Simulation summary

compound  space group  system  method  remark  result
alpha-molybdenum digermanide  -  antimony-on-germanium substitution (10-fold site), 12.5% Sb substitution  PBEsol  -  density of states within about 0.4 eV of the Fermi level 0.227 states/eV per atom
Cu2SnMoS6  R3  neutral Cu vacancy (3-fold site), 30-atom cell  PBE  -  density of states within about 0.4 eV of the Fermi level 0.418 states/eV per atom
SnSeTe  -  iodine-on-selenium substitution in a sheet, 25% I substitution  PBEsol  -  density of states within about 0.4 eV of the Fermi level 0.331 states/eV per atom
orthorhombic MnFe$_2$Ni$_5$  #65  -  PBEsol  -  density of states within about 0.4 eV of the Fermi level 1.019 states/eV per atom; spin polarisation near the Fermi level -19.28 %; shear modulus (Hill average) 98.18 GPa; Young's modulus (Hill average) 252.4 GPa; largest spin moment on one atom 2.765 μB; Poisson's ratio (Hill average) 0.286
monoclinic W$_3$GeSi$_5$  #8  -  PBEsol  -  density of states within about 0.4 eV of the Fermi level 0.148 states/eV per atom
TaNbW2Se8  Pmm2  neutral Se vacancy (site 1 of 4), 24-atom cell  LDA  -  density of states within about 0.4 eV of the Fermi level 0.231 states/eV per atom
rhombohedral GaAlPSb  #160  neutral vacant gallium site, (0001) biaxial strain ε = -2.25% (indexed on the ordered crystal's axes), 28 atoms per cell  AM05  -  density of states within about 0.4 eV of the Fermi level 0.235 states/eV per atom
hexagonal NbSiC$_2$  #186  tantalum-on-niobium substitution (site 2 of 2), 8.33% Ta substitution  PBEsol  -  density of states within about 0.4 eV of the Fermi level 0.400 states/eV per atom
tetragonal FeCo$_2$Ni  #123  -  PBE  -  density of states within about 0.4 eV of the Fermi level 0.879 states/eV per atom; spin polarisation near the Fermi level -52.25 %; largest spin moment on one atom 2.776 μB
monoclinic CoAl (cobalt aluminide)  #12  neutral vacant aluminum site, 36-atom host supercell  PBEsol  -  density of states within about 0.4 eV of the Fermi level 0.807 states/eV per atom; spin polarisation near the Fermi level -19.52 %; net spin moment of the cell 8.876 μB; largest spin moment on one atom 0.764 μB
NbZrTi2Si4  Pm  Ge substituting for Si (site 1 of 4), 12.5% Ge  PBE  -  density of states within about 0.4 eV of the Fermi level 0.454 states/eV per atom
hexagonal TaWMo$_2$Se$_8$  #187  neutral tungsten-on-molybdenum antisite, 36-atom host supercell  GFN1-xTB (tight binding)  -  density of states within about 0.4 eV of the Fermi level 0.291 states/eV per atom
Ti2NbCo8Al  Pmm2  -  r2SCAN  doubtful  density of states within about 0.4 eV of the Fermi level 0.980 states/eV per atom; spin polarisation near the Fermi level -27.02 %; largest spin moment on one atom 1.417 μB
CoNiSi4  Pmmn  neutral Si-on-Co antisite, 24-atom cell  PBEsol  -  density of states within about 0.4 eV of the Fermi level 0.310 states/eV per atom
TaN  P63/mmc  C substituting for N, 1 in 18  PBEsol  -  density of states within about 0.4 eV of the Fermi level 0.204 states/eV per atom
TaRu3  Pm-3m  -  PBEsol  -  density of states within about 0.4 eV of the Fermi level 1.086 states/eV per atom
BaSrSi4  P2/m  Ge substituting for Si (site 1 of 2), 1 in 16  PBEsol  -  density of states within about 0.4 eV of the Fermi level 0.280 states/eV per atom
L10 NiCu  #123  platinum-on-copper substitution, 1 of 16 replaced  PBEsol  doubtful  density of states within about 0.4 eV of the Fermi level 1.163 states/eV per atom; spin polarisation near the Fermi level -24.84 %
trigonal Ga$_2$AsSb  #156  -  PBEsol+D3(BJ)  -  density of states within about 0.4 eV of the Fermi level 0.056 states/eV per atom
Rh2LiAuPb8  P422  -  PBEsol  -  density of states within about 0.4 eV of the Fermi level 0.503 states/eV per atom; energy of mixing from RhAuPb4 and RhLiPb4 in the I422 structure 0.904 meV/atom
rhombohedral HfTaC$_2$  #166  -  PBE  -  density of states within about 0.4 eV of the Fermi level 0.273 states/eV per atom
SnSi2Ge3  P3m1  B substituting for Si (site 2 of 2), 1 in 8  PW91  -  density of states within about 0.4 eV of the Fermi level 0.096 states/eV per atom
Ti5Ni3Si8  Pm  -  PBEsol  -  density of states within about 0.4 eV of the Fermi level 0.496 states/eV per atom
tetragonal YLuB$_4$C$_4$  #83  -  r2SCAN  -  density of states within about 0.4 eV of the Fermi level 0.161 states/eV per atom; shear modulus (Hill average) 130.1 GPa; Young's modulus (Hill average) 317.0 GPa; energy of mixing from YB2C2 and LuB2C2 in the P4/mbm structure 2.530 meV/atom; Poisson's ratio (Hill average) 0.218; longitudinal speed of sound in a polycrystal 7.806 km/s